| compound | theory | remark | n-type barrier height [eV] | p-type barrier height [eV] |
|---|---|---|---|---|
| P41212 Ti5Si4(001) on I-42d AgInTe2(001) | r2SCAN+rVV10 with HSE06 band edges | this method failed a lab check: a barrier's change between two metals on one substrate | 0.276 | 0.521 |
| bcc W(110) contact to tetragonal TeO2(101) | r2SCAN+rVV10 with HSE06 band edges | this method failed a lab check: a barrier's change between two metals on one substrate | 1.73 | 2.40 |